First-principles data

| Crystal | Symmetry | System | Method | Remark | Result | measured |
|---|---|---|---|---|---|---|
| VO2 | I4/m | at 5 GPa | DFT-LDA | - | calculated electronic band gap 0.00 eV | VO2 (phase not stated) at ambient pressure: band gap = 0.67 eV (semiconducting state, below transition) |
| Sc3In2N5 | R-3m | - | SCAN | - | reciprocal of the direction-averaged inverse hole effective mass 0.417 m_e | - |
| VPt2Se4Te2 | C2/m | +1.6% uniaxial deformation along [010], cell otherwise fixed | PBE+D3(BJ) | - | electronic density of states near the Fermi level (within about 0.2 eV) 0.564 states/eV per atom; spin polarisation in the vicinity of the Fermi level 61.89 %; maximum local spin moment 1.545 μB; strain energy per atom 2.024 meV/atom; uniaxial stress (tension positive) 1.984 GPa | - |
| C | - | sheet, +1% biaxial strain in its plane | HSE | doubtful | E_vac − E_F 4.35 eV | - |
| Ge3Si7 | Imm2 | (001) biaxial strain, ε = +1.5% | GGA-PBE | - | atomic volume 21.8 Å^3/atom | - |
| InGa2P3 | P3m1 | on the lattice of InGa2As3 | GGA-PBE | - | mean nearest-neighbour distance 2.509 Å; average P-site bond length (4 nearest neighbors) 2.557 Å | - |
| Cd4SeTe3 | P3m1 | (0001) biaxial strain, ε = -1% | GGA-PBE | - | strain energy per atom 1.495 meV/atom; average of the two in-plane principal stresses (tension taken as positive) -0.672 GPa | - |
| GaAl6P7 | R3m | - | GGA-PBE | - | atomic volume 20.9 Å^3/atom | - |
| GeSi5N8 | Pm | -3% biaxial strain in the (001) plane, other dimensions held | GFN1-xTB (tight binding) | - | effective mass of electrons 0.78 m_e | - |
| CdZn2O3 | P63mc | - | HSE06@PBE | - | calculated E_g (direct) 1.646 eV | - |
| Y2AlGaO6 | R3 | - | SCAN | doubtful: it includes the strain energy of another functional's geometry | formation energy -3.18 eV per atom | - |
| VTi3Si8 | Amm2 | - | optB86b-vdW | - | electronic density of states near the Fermi level (within about 0.4 eV) 0.399 states/eV per atom | - |
| Sc3InN4 | P2/m | - | GGA-PBE | - | lattice parameter a 5.600 Å; cell length b 3.231 Å; c 10.70 Å; ρ_calc 5.322 g/cm3; mean nearest-neighbour distance 2.262 Å; conventional unit-cell parameter β 99.69 ° | - |
| HfSSe | P3m1 | - | GW (G0W0 from LDA) | - | calculated E_g (direct) 2.244 eV | - |
| InGa3TeSe3 | P3m1 | +2% uniaxial deformation along [11-20] | PBE+D3(BJ) | without LO-TO splitting | maximum zone-center phonon frequency (no LO-TO splitting) 285 cm^-1 | - |
| t-Te | - | (11-20) biaxial strain, ε = -0.75% | PBE+D3(BJ) | - | ε_⊥ (normal to the (11-20) plane) 0.614 % | - |
| Mg5STe4 | R3m | - | DFT-LDA | - | effective mass of electrons 0.23 m_e | - |
| RbPbI2Br | Pmmm | at 4 GPa | DFT-LDA | - | maximum first-shell Rb–neighbour separation r_max 4.028 Å; relative volume change -13.82 % | - |
| Cd3ZnS3Se | Pm | +0.75% uniaxial deformation along [010] | HSE | - | calculated E_g (direct) 2.243 eV | - |
| CuAl2CGe | P3m1 | - | GGA-PBE | - | formation energy 0.26 eV per atom | - |
| Ag2Li2PF | P4mm | at a pressure of 10 GPa | DFT-LDA | - | lattice parameter a 3.436 Å; c 6.200 Å; ρ_calc 6.344 g/cm3; mean nearest-neighbour distance 2.118 Å; average Li-site bond length (12 nearest neighbors) 2.473 Å | - |
| Sc3InAl2N6 | P4mm | (001) biaxial strain, ε = +0.8% | PET-MAD-S 1.6 (machine-learned potential) | - | strain energy per atom 1.631 meV/atom; average of the two in-plane principal stresses (tension taken as positive) 3.010 GPa | - |
| Ba2TiTaO6 | P4/mmm | (001) biaxial strain, ε = +2% | GGA-PBE | - | atomic volume 14.0 Å^3/atom | - |
| Sc2InGaSe6 | R3 | - | GGA-PBEsol | doubtful: the gap is so narrow that the bands may be inverted | effective mass of electrons 0.43 m_e | - |